DFT results

- TiZrN [Pmmn]: revTPSS mass per unit volume 5.93 g/cm3, DOS at the Fermi level 0.72 per eV per atom
- Mg2HgZnS4 [I-42m], neutral Zn vacancy: DFT (r2SCAN) vacancy-induced change in total magnetic moment 0.00 μB
- Pb8Zr5Ti3O24 [Pm], Mn on Zr's site: the study of a defect (r2SCAN, against HSE06's band edges) ΔE$_f$ of the defect at midgap under optimal growth conditions for its formation 0.27 eV
- GaInAg$_2$Te$_4$ [I$\bar{4}$]: the study of doping limits (r2SCAN+rVV10, against HSE06's band edges) CBM energy minus n-type Fermi-level pinning energy 0.40 eV, VBM-referenced Fermi energy at the hole-doping limit -0.14 eV